Simulation summary

Within r2SCAN+rVV10, C₁₅H₁₄N₂ (space group Fdd2) is found to have a ΔH_f of 0.00 eV per atom.